Simulation summary

Within PBEsol on r2SCAN+rVV10 geometries, a free-standing (011) slab of polar orthorhombic (Pca21) ZrO₂ with 10 cation layers (polar axis c, bare) (remark: not checked against measurements) is found to have a relative energy of the parent bulk polymorph, referenced to bulk monoclinic P21/c of 52.3 meV per cation.